formula, space group, system, method, remark, result
"H atom transfer from adsorbed SiH2Br2 to the Si-terminated (112) surface of tetragonal WSi2, leaving SiHBr2*", -, -, harmonic transition-state theory on RPBE//rev-vdW-DF2, "the reactant is unbound in this method, so this means little", log10 k_fwd (s⁻¹) at 200 °C 5.6; log10 k_fwd (s⁻¹) at 300 °C 6.8; log10 k_fwd (s⁻¹) at 400 °C 7.6
"a-InGaZnO4 (low density, 4.75 g/cc)", -, "O atom (bonded to 2 Ga and 1 Zn; 2.93 Å from the defect) at interstitial H (charge -1; as H on metal; nearest metals Ga at 1.6 Å, In at 2.3 Å, Zn at 2.7 Å, Ga at 3.0 Å and Ga at 3.0 Å)", r2SCAN, "not checked against measurements; a learned potential made the glass; usually not the lowest form at this charge; includes a lasting rearrangement of the glass; without the cell's charged background, about 0.2 eV higher per unit of positive charge; with the core hole its sign may differ", "initial-state O 1s core-level shift (CLS) from the mean O binding energy in the defect-free film -0.14 eV; O 1s BE shift (initial state only, same atom, defective minus pristine) -0.05 eV"
polar orthorhombic (space group No. 29) ZrO2 with Ge on 6.25% of cation sites and uncompensated V_O on 1.56% of the O sublattice, -, "zero external stress, one special quasi-random Zr30Ge2O63 cell, domain-wall-free switching with interchange of the spacer and polar layers", HSE06 on r2SCAN+rVV10 geometries, not checked against measurements, polarization reversal barrier 32.2 meV per formula unit
interstitial B at the Σ5 (310)[001] symmetric tilt grain boundary in L12 Al3Sc, -, 0.95 solute atoms per nm², r2SCAN + Landauer transport, this method missed its lab check on pure metals' clean boundaries; may not be converged, impurity-induced excess boundary resistance (resistance × area) 0.14 fΩ m²; area-specific resistance 1.93 fΩ m²; R̄ 52.8 %; Landauer G/A 0.2735 ×10¹⁵ S/m²
indium- and tungsten-doped TiO2 anatase (2 In and 1 W in place of titanium in 8 formula units), -, "most stable configuration found, fully relaxed cell, P1 symmetry", HSE06 on r2SCAN+rVV10 geometries, not checked against measurements, calculated energy band gap 3.74 eV
cubic Ta, "Im-3m, #229", "shear plane (110), shear direction [1-10], remaining stresses zero", r2SCAN, -, shear component of the Cauchy stress at an imposed shear strain of 11.2% 4.61 GPa; shear component of the Cauchy stress at an imposed shear strain of 11.8% 4.36 GPa; shear component of the Cauchy stress at an imposed shear strain of 14% 4.59 GPa
bare (110) face of NiAl, -, "Cl atom (bonded to Al and 2 Ni of the surface) of reacted SiMeCl3 (split into CH3Cl2Si (on Ni) and Cl (on Al and Ni)), θ = 1.08 nm⁻²", RPBE ΔSCF on r2SCAN+rVV10 geometries, "its lab check passed, but had no case like this; other products may be lower", Cl 2p3/2 XPS peak position on a Fermi-referenced binding-energy scale calibrated with one measured line 198.92 eV
"Si(100)-(2×1) with coadsorbed OH and H (one pair per dimer, all OH along one edge of the dimer row)", -, "band of the Hf-Cl stretch of Cl bonded to Hf (2 modes per cell) at the reacting site after the step O-H* + HfCl4 → O-HfCl3* + HCl, supercell cross-section 1.2 nm²", PBEsol, the product may have lower forms, harmonic freq. (intensity-weighted avg.) 358 cm-1
cubic Cu, "Fm-3m, #225", "Si_Cu-B_i pair, 108-site supercell, pair distance 1.97 Å, no shared host neighbors, B coordinated to 5 Cu", PBEsol on rescaled r2SCAN geometries, not checked against measurements; the lone B has another site of nearly the same energy, binding energy Eb (positive values indicate an attractive interaction) -0.129 eV
appearance of Cl⁺ from gaseous SnCl(NH2)2 under electron impact (co-products: Sn(NH2)2 + 2 e⁻), -, -, ωB97M-V//ωB97X-D3(BJ), not checked against measurements, 0 K thermochemical threshold energy 15.05 eV
gaseous NbO(NH2)3, -, name: triamidooxoniobium, r2SCAN-D4//ωB97X-D3(BJ), not checked against measurements, VDE (anion) 0.86 eV
"p(2×1)-O/Mo(110) (0.5 ML, threefold hollow)", -, "intact adsorbed AsH3, θ = 0.89 nm⁻²", r2SCAN on r2SCAN+rVV10 geometries, "at best metastable, as a reacted form is lower", electron work function (EWF) with adsorbate 4.48 eV
"α-Al2O3(0001) (hydroxylated, bridging OH: 15.3 nm⁻²)", -, "band of the symmetric Si-C stretch of CH3 bonded to Si (one mode per cell) at the reacting site after the step O-H* + SiMe3(NMe2) → O-SiMe3* + HNMe2, supercell cross-section 1.4 nm²", PBEsol, such values missed their lab check in r2SCAN+rVV10; the product may have lower forms, harmonic vibrational frequency 628 cm-1
"zinc-blende ZnS(110) with 1 ML of H2S (one per surface Zn), one-third dissociated into SH and H", -, "band of the rock of SH2 bonded to Zn (mixed with the bend of SH bonded to Zn; the lower in wavenumber of 2 such; 3 modes per cell), supercell cross-section 1.2 nm²", rev-vdW-DF2, not checked against measurements, infrared band strength per cell for out-of-plane polarisation 1.8 km/mol
"free-standing ZrO2 slab (parent phase: polar orthorhombic Pca21, orientation: (111), cation layers: 2)", -, "bulk P ∥ c, 1×2 cell, 1 × (O²⁻ addition at the +P face, O²⁻ removal at the −P face) per 92 Å² cell, ±P as cut", PBEsol on r2SCAN+rVV10 geometries, not checked against measurements, E_rel of the parent crystal (reference: bulk monoclinic P21/c) 52.3 meV per cation
gas-phase dissociation CuCp(CNMe) → Cu(CNMe) + Cp, -, CNMe: methyl isocyanide, r2SCAN-D4//ωB97X-D3(BJ), not checked against measurements, bond dissociation energy at 0 K 3.79 eV